cyclo[CCCH2CH2CCHCHCH2] adsorbed on Rh(211) by rev-vdW-DF2 → minimum adsorbate–surface C–Rh distance 2.02 angstrom, longest C–C bond in the adsorbed species 1.57 angstrom